[r2SCAN+rVV10] a 4-atom Al cluster on Pt(111), unreacted with the surface (remark: this method missed its lab check; a larger cell may hold a lower, longer shape; rests on an intact structure that is metastable against reacting with the surface; the program warned about an electronic state): energy of the heaped or upright form less the flat-lying form = 1.75 eV
[r2SCAN+rVV10] amorphous HfO2 with 6.7×10¹⁴ OH/cm², reaction [C4H9O3P]H* + Hf(OtBu)4 → [C4H9O3P]Hf(OtBu)3* + tBuOH (Hf(OtBu)4 = tetrakis(tert-butoxo)hafnium) at a full inhibitor layer of butylphosphonic acid (bound by BuPO3H2 + OH* → PC4H10O3* + H2O; 3.3 per nm²), less one molecule per cell,, 1.19 nm² cell (remark: not checked against measurements; crowded by its periodic images; one patch of a glass that a learned potential made): activation barrier (from the adsorbed state) = 0.79 eV